First-principles data

At the PBEsol on HSE06 geometries level, the tin-lithium pair ($\mathrm{Sn_{Si}}$–$\mathrm{Li_{i}}$) in α-quartz silica (charge 0, spin 1/2, about C1 symmetry, nucleus: O with 1 Si at 1.60 Å, 1 Li at 1.83 Å and 1 Sn at 2.11 Å, 2.11 Å from the atom with the most spin) (remark: the sign means little, as η is near 1) shows a ¹⁷O quadrupole coupling constant of 3.11 MHz.